Calculated properties

1. α-AlF3(01-12) at the pentacoordinated surface site, top Al atom (originally bonded to 5 F) carrying 1 PMe3, 1.92 nm² cell: r2SCAN+rVV10 Bader charge q of the aluminum atom 2.61 e, total ligand charge by Bader partitioning 0.14 e, Δz(Al), outward positive 0.29 angstrom, smallest bond length linking the aluminum atom to the surface 1.80 angstrom, number of surface bonds retained by the Al atom 5
2. fluorinated α-phase Al2O3(0001) with 15.3 F per square nanometre, top Al atom (originally bonded to 3 O and 3 F) carrying 1 HCOO (the surface has 1 F fewer), 1.37 nm² cell: r2SCAN+rVV10 Bader charge q of the aluminum atom 2.61 e, total ligand charge by Bader partitioning -0.85 e, Δz(Al), outward positive 0.03 angstrom, smallest bond length linking the aluminum atom to the surface 1.76 angstrom, number of surface bonds retained by the Al atom 5